First-principles data

According to DFT-HSE06, the (110) face of Na$_{3}$NiH$_{5}$ in Cmcm (top layer H, then Na, from the bulk band edges) has an ionisation energy of 4.33 eV.